Simulation summary

a-InGaZnO (In:Ga:Zn = 1:3:6), O atom (bonded to 1 In, 1 Ga and 2 Zn; 2.71 Å from the defect) at an O vacancy (charge +2; the missing O was bonded to 1 In and 2 Zn; nearest metals In at 2.1 Å, Zn at 2.3 Å, Zn at 3.0 Å, Ga at 3.3 Å and Zn at 3.4 Å) by LAK on r²SCAN geometries (remark: such values missed their lab check; a learned potential made the glass; the sign means little, as η is near 1) → nuclear quadrupole coupling constant C_Q of ¹⁷O -2.15 MHz
surface step WCl6* + SiH3* → WCl5* + SiH3Cl* on the silicon-terminated (112) face of tetragonal WSi2 by r²SCAN+rVV10//rev-vdW-DF2 (remark: this method puts whole depositions too far uphill) → ΔE_r (each adsorbed species calculated separately) -0.21 eV
w-ZnO with a 180° domain wall on (11-20), armchair inversion domain boundary, -2% biaxial strain perpendicular to the c axis by r²SCAN+rVV10 (remark: this method missed its lab check) → excess thickness due to the domain wall 9 pm
amorphous Al2O3 film surface with an areal OH density of 7.2/nm², reaction O-H* + WF6 → O-WF5* + HF at a full inhibitor layer of aniline (bound by aniline + OH* → C6H6N* + H2O; 4.5 per nm²), less one molecule per cell,, 1.11 nm² periodic slab, gas held at 10 Pa by transition-state theory on r²SCAN+rVV10 (remark: not checked against measurements; from a constrained structure, not a true saddle; one patch of a glass that a learned potential made; other bonds change too; the slab has a lower form; the true top may be higher; with estimated vibrations) → log10 of the site-normalized net reaction rate in s⁻¹ at 250 °C, with competing channels neglected -8.9, log10 of the site-normalized net reaction rate in s⁻¹ at 400 °C, with competing channels neglected -7.1, log10 of the site-normalized net reaction rate in s⁻¹ at 550 °C, with competing channels neglected -5.9
low quartz (silica), Mg_{Si}-H_{i}, charge 0, spin 1/2, about C1 symmetry, nucleus: Si with 4 O at 1.61 Å, 1.61 Å from the atom with the most spin by r²SCAN on HSE06 geometries (remark: the isotropic part lacks core polarization) → isotropic ²⁹Si hyperfine parameter A_iso 20.9 MHz, axial component b of the ²⁹Si hyperfine tensor (A∥ = a + 2b) 0.57 MHz
neutral Cr atom interacting with a neutral Fe atom in vacuum, b = 0 trajectory on the lowest electronic state found, as a function of relative translational energy by scalar-relativistic Hartree-Fock (remark: not checked against measurements) → minimum interatomic separation R_min in a collision at 3000 eV 0.3501 Å
karelianite (vanadium sesquioxide) by RPBE//rev-vdW-DF2 (remark: not checked against measurements; open d shells are described poorly without a U) → enthalpy of formation at 298 K from solid V and O2 gas at 1 bar (harmonic approximation) -2.071 eV atom⁻¹
graphene-adsorbed SiCl4 (free-standing sheet, no substrate), molecular adsorption, coverage 0.77 nm⁻² by RPBE-D3//r²SCAN+rVV10 (remark: not checked against measurements) → E_ads (negative for stable adsorption) -0.36 eV
tantalum nitride (TaN) (P-6m2), WC structure, under uniaxial tensile stress along [2-1-10] by r²SCAN → transverse strain ε_[0001] under an applied tensile strain of 15% -1.5 %, transverse strain ε_[0001] under an applied tensile strain of 17.5% -1.7 %, transverse strain ε_[0001] under an applied tensile strain of 20% -1.9 %, transverse strain ε_[0001] under an applied tensile strain of 22.5% -2.1 %, transverse strain ε_[0001] under an applied tensile strain of 25% -2.3 %, transverse strain ε_[0001] under an applied tensile strain of 27.5% -2.5 %
gaseous Cr(PF3)2⁻, sextet, anion of: bis(trifluorophosphine)chromium by ωB97X-D3(BJ) → ZPE 0.519 eV
HfO2 with the monoclinic P21/c structure, Al acceptors on 6.25% of the cation sublattice, O-site vacancies (1.56%) providing charge compensation, on a (111) polar-phase template at -1% epitaxial strain, in its own energetically favored orientation, one Hf30Al2O63 quasirandom configuration by r²SCAN+rVV10 (remark: the monoclinic phase is strongly distorted) → cell volume per cation 34.05 Å³, mean of the two in-plane normal stresses (positive in tension) 0.6 GPa
interfacial Si dangling bond with two Si and one Ge neighbours at SiO2 on Si0.5Ge0.5(001) coherently strained to Si, 0.8 Å from interface 2 on the Si0.5Ge0.5 side by HSE (remark: one site in one model) → net spin polarization N↑ − N↓ in charge state +1 0.00 μ_B, minimum bond length at the Si atom (Si–Si bond), charge state +1 2.295 Å, net atomic charge on the Si atom from IAO population analysis, charge state +1 0.20 e
gaseous ZnMeF, name: fluoro(methyl)zinc by r²SCAN-D4//ωB97X-D3(BJ) (remark: not checked against measurements; the ion is at best metastable; a dipole-bound anion wouldn't show in this basis) → adiabatic electron affinity 0.04 eV
otherwise H-terminated Si(001)-2×1, band of the symmetric C-H stretch of CH3 bonded to Ge (one mode per cell) at the reacting site after the step SiH3CH3(g) → SiH3* + CH3* (at the two atoms of one dimer (bare Ge and bare Ge)), simulation cell of 2.4 nm² by r²SCAN+rVV10 (remark: the product may have lower forms) → average bond length for the stretching mode 1.091 Å, Cartesian interatomic force constant along the bond 30.9 eV/Å²
cubic SrTiO3 (Pm-3m), interstitial Co by r²SCAN with HSE06 band edges (remark: a lower state may be missing; a further charge may be stable) → most positive stable charge state 4 e, lowest value of q among the stable charge states 0.00 e
gaseous [(GaH3)2]⁺, doublet, in loosely held pieces, cation of: gallium trihydride dimer by ωB97X-D3(BJ) → ZPE 1.091 eV, lowest vibrational frequency in the harmonic approximation 112 1/cm, highest harmonic frequency ω_max 4222 1/cm